{"formula": "LiZrPtGa", "sg": "F-43m", "case": "+1.5% biaxial strain in the (001) plane", "xc": "DFT-HSE06", "computed bandgap energy [eV]": 1.73}
{"formula": "Pt5Al", "sg": "Cmmm", "xc": "DFT-PBEsol", "elastic Debye temperature θ_D [K]": 292.8}
{"formula": "face-centered tetragonal In", "xc": "vdW-DF3-opt2", "average DOS within approximately ±0.2 eV of the Fermi level [states/eV per atom]": 0.439, "mean Fermi velocity ⟨v_F⟩ [10⁵ m/s]": 15.01}
{"formula": "orthorhombic AuF2", "sg": "Cmce", "case": "-1% [001] uniaxial strain", "xc": "rVV10", "volume per atom [Å^3/atom]": 15.7}
{"formula": "ZrRh2Li", "sg": "P4/mmm", "xc": "MACE-MPA-0 (machine-learned potential)", "wavenumber of the lowest-lying optical phonon at the Brillouin zone centre (negative if imaginary) [1/cm]": 109.1}
{"formula": "Zn4OTe3", "sg": "P-43m", "case": "+3% biaxial strain in the (001) plane", "xc": "DFT-PBEsol", "strain-induced change in total energy [meV atom⁻¹]": 7.390, "mean in-plane stress σ_∥ (positive = tensile) [GPa]": 1.794}
{"formula": "orthorhombic Ag2O3", "sg": "Fdd2", "xc": "DFT-PBEsol", "G_VRH [GPa]": 36.67, "VRH-averaged elastic modulus E [GPa]": 97.07, "ν_VRH": 0.324, "v_L (polycrystal) [km s⁻¹]": 4.449, "transverse acoustic velocity v_T in polycrystalline form [km s⁻¹]": 2.272}
{"formula": "trigonal BiHgRbF6", "sg": "P312", "xc": "DFT-PBEsol", "remark": "without LO-TO splitting", "highest phonon wavenumber at q = 0 (without LO–TO splitting) [1/cm]": 407}
{"formula": "Sc4PdNi2Cu", "sg": "R-3m", "case": "+0.5% biaxial strain in the (10-10) plane", "xc": "DFT-PBEsol", "volume per atom [Å^3/atom]": 16.2}
{"formula": "tetragonal MnSrAs", "sg": "P4/nmm", "xc": "rVV10", "remark": "not the ground state", "B_0 [GPa]": 39}
{"formula": "La3N2", "sg": "R-3m", "xc": "rVV10", "ΔH_f [eV per atom]": -1.14}
{"formula": "tetragonal Ir4Mn", "sg": "I4/m", "xc": "DFT-r2SCAN", "remark": "not the ground state", "average DOS within approximately ±0.4 eV of the Fermi level [states/eV per atom]": 0.799, "spin polarization near E_F [%]": 28.22, "maximum site-projected spin moment [Bohr magnetons]": 3.630}